formula & system & functional & remark & XPS chemical shift ΔE$_{b}$ of the In 3d level relative to its mean in the defect-free film [eV] \\
\hline
In$_{2}$O$_{3}$ with an amorphous structure & In atom (neighbours O at 2.09, 2.23, 2.24, 2.34 and 2.58 Å; H at 1.83 Å; nearest metal In at 3.19 Å; 1.83 Å from the defect) at an O vacancy with one H 3.3 Å away (charge -1; as H on metal; the missing O was bonded to 3 In; the metals nearest to the vacant site are In at 1.4 Å, In at 1.9 Å, In at 2.3 Å, In at 3.1 Å and In at 3.8 Å) & HSE06 ΔSCF on r2SCAN geometries & not checked against measurements; a learned potential made the glass; metals trap two of the electrons, and in HSE06 such forms are almost never as stable as charge +1; without the cell's charged background, about 0.2 eV higher per unit of positive charge & 0.16 \\
amorphous InGaZnO4 & In atom (with a share of the trapped electrons; neighbours O at 2.14, 2.18, 2.30 and 2.32 Å; nearest metal Ga at 2.61 Å; 1.52 Å from the defect) at an O vacancy with one H 2.6 Å away (charge -1; as H on metal; the missing O was bonded to 1 In, 1 Ga and 1 Zn; the metals nearest to the vacant site are In at 1.5 Å, Ga at 1.6 Å, Ga at 2.6 Å, Ga at 3.5 Å and Ga at 3.6 Å) & r2SCAN ΔSCF & not checked against measurements; a learned potential made the glass; the structure isn't a minimum in HSE06; metals trap two of the electrons, and in HSE06 such forms are almost never as stable as charge +1; without the cell's charged background, about 0.2 eV higher per unit of positive charge & -0.48 \\
amorphous In-Zn-O with In:Zn = 5:1 & In atom (neighbours O at 2.07, 2.09, 2.14, 2.15 and 2.24 Å; nearest metal Zn at 2.92 Å; 2.34 Å from the defect) at an O vacancy (charge +2; the missing O was bonded to 2 In and 1 Zn; nearest metals Zn at 2.3 Å, In at 2.3 Å, In at 2.5 Å, Zn at 3.0 Å and Zn at 3.1 Å) & LAK ΔSCF on r2SCAN geometries & not checked against measurements; a learned potential made the glass; without the cell's charged background, about 0.2 eV higher per unit of positive charge & 0.35 \\
amorphous In-Ga oxide (In:Ga = 2:1) & In atom (with a share of the trapped electrons; neighbours O at 2.19, 2.22, 2.26, 2.29 and 2.64 Å; nearest metal Ga at 2.66 Å; 1.75 Å from the defect) at an O vacancy (charge 0; the missing O was bonded to 1 In and 2 Ga; nearest metals In at 1.8 Å, Ga at 1.8 Å, Ga at 2.7 Å, Ga at 3.0 Å and In at 3.6 Å) & HSE06 ΔSCF on r2SCAN geometries & not checked against measurements; a learned potential made the glass; the structure isn't a minimum in HSE06; it may ionize in a larger cell & -0.60 \\